First-principles data

## dissociation of adsorbed SiN into adsorbed N and Si on the Co/Si-terminated CoSi(100) surface
harmonic transition-state theory on optB88-vdW//rev-vdW-DF2 results
remark: the same calculation in rev-vdW-DF2 missed its lab check on barriers; the saddle has no imaginary mode on a rigid slab
log₁₀ of the forward rate constant k_f (s⁻¹) at 200 °C: 3.1
log₁₀ of the forward rate constant k_f (s⁻¹) at 300 °C: 4.8
log₁₀ of the forward rate constant k_f (s⁻¹) at 400 °C: 6.0
log10 of the reverse rate constant in s⁻¹ at 300 °C, per site at unit coverages: 9.1

## reaction Si(CH3)(N(C(CH3)(NCH3))(CH3))* → Me-amd* + SiCH3* on Ir(111), Me-amd: N,N'-dimethylacetamidinate
harmonic transition-state theory on RPBE//rev-vdW-DF2 results
log₁₀ of the forward rate constant k_f (s⁻¹) at 200 °C: 11.1
log₁₀ of the forward rate constant k_f (s⁻¹) at 300 °C: 11.5
log₁₀ of the forward rate constant k_f (s⁻¹) at 400 °C: 11.7
log10 of the reverse rate constant in s⁻¹ at 300 °C, per site at unit coverages: 5.1

## the reaction Al(CH3)3* + RuCl4* → Al(CH3)3Cl* + RuCl3* on Ru(0001)
harmonic transition-state theory on RPBE//rev-vdW-DF2 results
remark: only an estimate, as no saddle converged
base-10 logarithm of the per-site forward rate constant in s⁻¹ at 200 °C and unit coverages: 10.1
base-10 logarithm of the per-site forward rate constant in s⁻¹ at 300 °C and unit coverages: 10.6
base-10 logarithm of the per-site forward rate constant in s⁻¹ at 400 °C and unit coverages: 11.0

## surface step TiHCl3* + H* ⟶ TiCl3* + H2* on Al3Ti(110) terminated by Al
harmonic transition-state theory on r2SCAN+rVV10//rev-vdW-DF2 results
remark: the same calculation in rev-vdW-DF2 missed its lab check on barriers; the saddle is only one stage's, and another may be higher; DFT didn't follow the whole path
base-10 logarithm of the per-site forward rate constant in s⁻¹ at 200 °C and unit coverages: 3.8
base-10 logarithm of the per-site forward rate constant in s⁻¹ at 300 °C and unit coverages: 5.5
base-10 logarithm of the per-site forward rate constant in s⁻¹ at 400 °C and unit coverages: 6.7

## the reaction C2H2* → 2 CH* on Si-terminated IrSi(011) (axes b < a < c)
harmonic transition-state theory on optB88-vdW//rev-vdW-DF2 results
remark: the same calculation in rev-vdW-DF2 missed its lab check on barriers; a much lower path may exist
log₁₀ of the forward rate constant k_f (s⁻¹) at 200 °C: -10.6
log₁₀ of the forward rate constant k_f (s⁻¹) at 300 °C: -6.4
log₁₀ of the forward rate constant k_f (s⁻¹) at 400 °C: -3.5
log10 of the reverse rate constant in s⁻¹ at 300 °C, per site at unit coverages: 5.7
log₁₀ of the surface reaction probability per collision from the gas phase at 300 °C: -5.9

## reaction Ni(tmeda)Cl2* + SiH3* → Ni(tmeda)Cl* + SiH3Cl* on Si-terminated NiSi2(111), tmeda: tetramethylethylenediamine
harmonic transition-state theory on rev-vdW-DF2 results
remark: this method missed its lab check on barriers; the path may rise further; only an estimate, as no saddle converged; further bonds break past the saddle
base-10 logarithm of the per-site forward rate constant in s⁻¹ at 200 °C and unit coverages: 1.7
base-10 logarithm of the per-site forward rate constant in s⁻¹ at 300 °C and unit coverages: 3.4
base-10 logarithm of the per-site forward rate constant in s⁻¹ at 400 °C and unit coverages: 4.6
log10 of the reverse rate constant in s⁻¹ at 300 °C, per site at unit coverages: -4.3

## HI_ad → H_ad + I_ad on MoSi2(112) (tetragonal, Si termination, preadsorbed O at 14.5 nm⁻²), 1.24 nm² cell
harmonic transition-state theory on RPBE//rev-vdW-DF2 results
remark: the surface itself rearranges; the layer has a lower arrangement that the search missed; may include a further rebuilding of the surface
log₁₀ of the forward rate constant k_f (s⁻¹) at 200 °C: 10.9
log₁₀ of the forward rate constant k_f (s⁻¹) at 300 °C: 11.2
log₁₀ of the forward rate constant k_f (s⁻¹) at 400 °C: 11.4

## CCCCC* → CCCC* + C* on Si-terminated PtSi(011) (b < a < c setting)
harmonic transition-state theory on RPBE//rev-vdW-DF2 results
remark: a much lower path may exist
log₁₀ of the forward rate constant k_f (s⁻¹) at 200 °C: -11.7
log₁₀ of the forward rate constant k_f (s⁻¹) at 300 °C: -7.4
log₁₀ of the forward rate constant k_f (s⁻¹) at 400 °C: -4.3
log10 of the reverse rate constant in s⁻¹ at 300 °C, per site at unit coverages: 1.4

## the reaction RuH2(PF3)* → RuH(PF3)* + H* on Ru/Si-terminated CsCl-type RuSi(110)
harmonic transition-state theory on optB88-vdW//rev-vdW-DF2 results
remark: the same calculation in rev-vdW-DF2 missed its lab check on barriers
log₁₀ of the forward rate constant k_f (s⁻¹) at 200 °C: 8.0
log₁₀ of the forward rate constant k_f (s⁻¹) at 300 °C: 8.9
log₁₀ of the forward rate constant k_f (s⁻¹) at 400 °C: 9.5
log10 of the reverse rate constant in s⁻¹ at 300 °C, per site at unit coverages: 10.1

## surface reaction MoF2_ads → MoF_ads + F_ads on Mo(110) with 6.2 × 10¹⁴ cm⁻² of preadsorbed O, 1.12 nm² cell
harmonic transition-state theory on RPBE//rev-vdW-DF2 results
remark: the layer rearranges into a higher form than its reference, and a lower one may exist
log₁₀ of the forward rate constant k_f (s⁻¹) at 200 °C: 9.6
log₁₀ of the forward rate constant k_f (s⁻¹) at 300 °C: 10.2
log₁₀ of the forward rate constant k_f (s⁻¹) at 400 °C: 10.6
log10 of the reverse rate constant in s⁻¹ at 300 °C, per site at unit coverages: 10.4

## ligand loss from adsorbed Al(N(CH3)2) yielding one Al adatom and adsorbed N(CH3)2 on Al-terminated RuAl(100)
harmonic transition-state theory on optB88-vdW//rev-vdW-DF2 results
remark: the same calculation in rev-vdW-DF2 missed its lab check on barriers
log₁₀ of the forward rate constant k_f (s⁻¹) at 200 °C: 5.0
log₁₀ of the forward rate constant k_f (s⁻¹) at 300 °C: 6.5
log₁₀ of the forward rate constant k_f (s⁻¹) at 400 °C: 7.5
log10 of the reverse rate constant in s⁻¹ at 300 °C, per site at unit coverages: 10.0

## reaction Ni(tmeda)Cl* → Ni(tmeda)* + Cl* on Al/Ni-terminated NiAl(110), tmeda: tetramethylethylenediamine
harmonic transition-state theory on r2SCAN+rVV10//rev-vdW-DF2 results
remark: the same calculation in rev-vdW-DF2 missed its lab check on barriers; no saddle, as the path falls straight to the products
log₁₀ of the forward rate constant k_f (s⁻¹) at 200 °C: 11.0
log₁₀ of the forward rate constant k_f (s⁻¹) at 300 °C: 11.3
log₁₀ of the forward rate constant k_f (s⁻¹) at 400 °C: 11.5
log10 of the reverse rate constant in s⁻¹ at 300 °C, per site at unit coverages: 10.9

## splitting of chemisorbed SiH2OCH(CH3)2 into adsorbed SiHOCH(CH3)2 and a hydrogen adatom on Si-terminated C54-type TiSi2(111)
harmonic transition-state theory on r2SCAN+rVV10//rev-vdW-DF2 results
remark: the same calculation in rev-vdW-DF2 missed its lab check on barriers
log₁₀ of the forward rate constant k_f (s⁻¹) at 200 °C: 9.7
log₁₀ of the forward rate constant k_f (s⁻¹) at 300 °C: 10.3
log₁₀ of the forward rate constant k_f (s⁻¹) at 400 °C: 10.7
log10 of the reverse rate constant in s⁻¹ at 300 °C, per site at unit coverages: 8.8

## the reaction ScI3* + AlCl2* → AlCl2I* + ScI2* on Al/Sc-terminated Al3Sc(111)
harmonic transition-state theory on RPBE//rev-vdW-DF2 results
remark: the barrier may be too low, as DFT didn't follow the whole path; a lower minimum lies just before the saddle
base-10 logarithm of the per-site forward rate constant in s⁻¹ at 200 °C and unit coverages: 4.7
base-10 logarithm of the per-site forward rate constant in s⁻¹ at 300 °C and unit coverages: 6.2
base-10 logarithm of the per-site forward rate constant in s⁻¹ at 400 °C and unit coverages: 7.1

## loss of one I atom from adsorbed SiIOCH3 to the surface, forming SiOCH3* and I*, on Si-terminated NbSi2(10-12)
harmonic transition-state theory on r2SCAN+rVV10//rev-vdW-DF2 results
remark: the same calculation in rev-vdW-DF2 missed its lab check on barriers; the surface itself rearranges
log₁₀ of the forward rate constant k_f (s⁻¹) at 200 °C: 13.0
log₁₀ of the forward rate constant k_f (s⁻¹) at 300 °C: 13.1
log₁₀ of the forward rate constant k_f (s⁻¹) at 400 °C: 13.1

## dissociation step *CCHCO → *CHC + *CO on the (0001) facet of Co
harmonic transition-state theory on optB88-vdW//rev-vdW-DF2 results
remark: the same calculation in rev-vdW-DF2 missed its lab check on barriers
log₁₀ of the forward rate constant k_f (s⁻¹) at 200 °C: 8.2
log₁₀ of the forward rate constant k_f (s⁻¹) at 300 °C: 9.2
log₁₀ of the forward rate constant k_f (s⁻¹) at 400 °C: 9.9
log10 of the reverse rate constant in s⁻¹ at 300 °C, per site at unit coverages: 0.9

## *CH3C(O)CHCHCHC → *CH2C(O)CHCHCHC + *H over Rh(211)
harmonic transition-state theory on optB88-vdW//rev-vdW-DF2 results
remark: the same calculation in rev-vdW-DF2 missed its lab check on barriers
log₁₀ of the forward rate constant k_f (s⁻¹) at 200 °C: 5.2
log₁₀ of the forward rate constant k_f (s⁻¹) at 300 °C: 6.6
log₁₀ of the forward rate constant k_f (s⁻¹) at 400 °C: 7.5
log10 of the reverse rate constant in s⁻¹ at 300 °C, per site at unit coverages: 7.1

## the reaction Mo(NH2)Cl2* → MoCl2* + NH2* on Mo/N-terminated β-Mo2N(001)
harmonic transition-state theory on RPBE//rev-vdW-DF2 results
log₁₀ of the forward rate constant k_f (s⁻¹) at 200 °C: 6.0
log₁₀ of the forward rate constant k_f (s⁻¹) at 300 °C: 7.2
log₁₀ of the forward rate constant k_f (s⁻¹) at 400 °C: 8.1
log10 of the reverse rate constant in s⁻¹ at 300 °C, per site at unit coverages: 8.7

## the reaction AlClF* → AlCl* + F* on Al/Rh-terminated RhAl(110)
harmonic transition-state theory on RPBE//rev-vdW-DF2 results
log₁₀ of the forward rate constant k_f (s⁻¹) at 200 °C: 4.9
log₁₀ of the forward rate constant k_f (s⁻¹) at 300 °C: 6.3
log₁₀ of the forward rate constant k_f (s⁻¹) at 400 °C: 7.3
log10 of the reverse rate constant in s⁻¹ at 300 °C, per site at unit coverages: 10.4

## reaction of adsorbed N,N'-dimethylacetamidinate with adsorbed H2O to give adsorbed N,N'-dimethylacetamidine and adsorbed OH on Ni(111), HMe-amd: N,N'-dimethylacetamidine, Me-amd: N,N'-dimethylacetamidinate
harmonic transition-state theory on rev-vdW-DF2 results
remark: this method missed its lab check on barriers
base-10 logarithm of the per-site forward rate constant in s⁻¹ at 200 °C and unit coverages: 9.1
base-10 logarithm of the per-site forward rate constant in s⁻¹ at 300 °C and unit coverages: 9.3
base-10 logarithm of the per-site forward rate constant in s⁻¹ at 400 °C and unit coverages: 9.4
log10 of the reverse rate constant in s⁻¹ at 300 °C, per site at unit coverages: 10.8

## SiClF* → SiCl* + F* on Si/Ti-terminated Ti5Si3(0001)
harmonic transition-state theory on rev-vdW-DF2 results
remark: this method missed its lab check on barriers; the program warned about an electronic state; the barrier may be too low, as DFT didn't follow the whole path
log₁₀ of the forward rate constant k_f (s⁻¹) at 200 °C: 9.4
log₁₀ of the forward rate constant k_f (s⁻¹) at 300 °C: 10.0
log₁₀ of the forward rate constant k_f (s⁻¹) at 400 °C: 10.5
log10 of the reverse rate constant in s⁻¹ at 300 °C, per site at unit coverages: 3.7

## reaction of adsorbed MoCl5 with adsorbed Si to form adsorbed MoCl4 and adsorbed SiCl on the Si-terminated (110) facet of Mo5Si3
harmonic transition-state theory on optB88-vdW//rev-vdW-DF2 results
remark: the same calculation in rev-vdW-DF2 missed its lab check on barriers; further bonds break past the saddle
base-10 logarithm of the per-site forward rate constant in s⁻¹ at 200 °C and unit coverages: 1.8
base-10 logarithm of the per-site forward rate constant in s⁻¹ at 300 °C and unit coverages: 3.8
base-10 logarithm of the per-site forward rate constant in s⁻¹ at 400 °C and unit coverages: 5.2

## loss of one I atom from adsorbed SiI3OH to the surface, forming SiI2OH* and I*, on Si-terminated Mo3Si(110)
harmonic transition-state theory on rev-vdW-DF2 results
remark: this method missed its lab check on barriers; the barrier may be too low, as DFT didn't follow the whole path
log₁₀ of the forward rate constant k_f (s⁻¹) at 200 °C: 8.7
log₁₀ of the forward rate constant k_f (s⁻¹) at 300 °C: 9.4
log₁₀ of the forward rate constant k_f (s⁻¹) at 400 °C: 9.9
log10 of the reverse rate constant in s⁻¹ at 300 °C, per site at unit coverages: 4.2
log₁₀ of the surface reaction probability per collision from the gas phase at 300 °C: 0.0

## AlH(CH3)2I(ads) → Al(CH3)2I(ads) + H(ads) on Al-terminated θ-phase CuAl2(001)
harmonic transition-state theory on optB88-vdW//rev-vdW-DF2 results
remark: the same calculation in rev-vdW-DF2 missed its lab check on barriers
log₁₀ of the forward rate constant k_f (s⁻¹) at 200 °C: 8.3
log₁₀ of the forward rate constant k_f (s⁻¹) at 300 °C: 9.0
log₁₀ of the forward rate constant k_f (s⁻¹) at 400 °C: 9.5
log10 of the reverse rate constant in s⁻¹ at 300 °C, per site at unit coverages: 10.4